First-principles data

GGA-PBEsol run on AuCuSb (space group Pmm2) finished: formation energy per atom = 0.0 eV/atom
PET-MAD-S 1.6 (machine-learned potential) run on cubic potassium antimonide (space group Fm-3m) finished: formation energy per atom = -0.6 eV/atom [experiment: K3Sb (hexagonal DO18, P63/mmc): formation enthalpy = -188 kJ/mol (298 K)]
PET-OMat-S (machine-learned potential) run on Si5GeN8 (space group I-4) finished: formation energy per atom = -0.9 eV/atom
PBEsol+D3(BJ) run on alpha-alane (AlH3) (remark: doubtful: it includes the strain energy of another functional's geometry) finished: formation energy per atom = 0.0 eV/atom [experiment: formation enthalpy = -11.4 kJ/mol]
PET-OMat-S (machine-learned potential) run on W6Cr7 (space group R-3m) finished: formation energy per atom = 0.1 eV/atom
GGA-PBE run on SbBr3 (antimony tribromide) (space group C2/m) (remark: doubtful: it includes the strain energy of another functional's geometry) finished: formation energy per atom = -0.7 eV/atom [experiment: SbBr3 (phase not stated): formation enthalpy = -61.4 kcal/mol]
PBE+D3(BJ) run on Al6P3Sb2As (space group C2) (remark: doubtful: it includes the strain energy of another functional's geometry) finished: formation energy per atom = -0.3 eV/atom
GGA-PBE run on Sr3Zr2RuO9 (space group P-3m1) (remark: doubtful: it includes the strain energy of another functional's geometry) finished: formation energy per atom = -2.8 eV/atom